First-principles data

Compound, System, Method, Remark, Transition level above valence band of Si (+2/+1) [eV]
O vacancy with added 2 Cl near the interface of SiO2 on Si(001) (model 2), 0.8 Å from interface 1 on the Si side, HISS, one site in one model; a metastable level in HSE06; the same calculation in HSE06 missed its lab check, 0.19